Simulation summary

According to PBE+D3(BJ), ordered K0.5Na0.5LiSe (space group P4mm) (under biaxial strain of +1% in the (001) plane) has a calculated electronic band gap of 2.35 eV. At the Stillinger-Weber (force field) level, a nanosheet of WS2 (tungsten(IV) sulfide) (under an in-plane biaxial strain of +1%) shows a strain energy of 2.709 meV atom⁻¹ and a mean in-plane 2D stress (positive = tensile) of 1.498 N/m. According to HSE06@PBE, LiAgGeO3 (space group Pmm2) has a calculated minimum direct energy gap of 2.533 eV. At the PET-OMat-S (machine-learned potential) level, ordered W0.25Mo0.75N (space group P2/m) shows a formation enthalpy of -0.44 eV/atom. According to GGA-PBE, the Nb-Zn compound NbZn2 (space group Fd-3m) has a min. optical phonon freq. at Γ (imag. as negative) of 93.81 cm⁻¹. According to GGA-PBE, the lithium strontium indium telluride Li3SrInTe4 (space group P-43m) (remark: doubtful) has a static dielectric constant κ of 10.3. At the GGA-PBEsol level, CsPbBr2I (space group P4/mmm) (Pmmm order) shows a total-energy difference E − E(ordered P4/mmm) of -0.012 meV atom⁻¹. At the HSE06@PBE level, ilmenite NaSbO3 (space group R-3) shows a calculated electronic band gap of 4.53 eV. In the lab, it shows a band gap of 3.6 eV (ilmenite).